{"compound": "tetragonal Cs₂Au₂BrCl₅", "space_group": "I4mm", "method": "r²SCAN+rVV10", "magnetic moment [μB/atom]": 0.00}
{"compound": "MgNiAs", "space_group": "Pnma", "method": "r²SCAN", "magnetic moment [μB/atom]": 0.00}
{"compound": "Ni5Ga3", "space_group": "Cmmm", "method": "r²SCAN", "magnetic moment [μB/atom]": 0.00}
{"compound": "orthorhombic SrCaRh₂Si₄", "space_group": "Amm2", "method": "r²SCAN", "magnetic moment [μB/atom]": 0.00}
{"compound": "trigonal CsLa₂GeCl₂", "space_group": "P3̄m1", "method": "r²SCAN+rVV10", "magnetic moment [μB/atom]": 0.00}
{"compound": "Ba2AcAu3Si3", "space_group": "P3m1", "method": "r²SCAN+rVV10", "magnetic moment [μB/atom]": 0.00}
{"compound": "cubic LiLaAu₂", "space_group": "Fm3̄m", "method": "PBE", "magnetic moment [μB/atom]": 0.00}
{"compound": "tetragonal MgCuAs", "space_group": "P4/nmm", "method": "HSE06", "magnetic moment [μB/atom]": 0.00}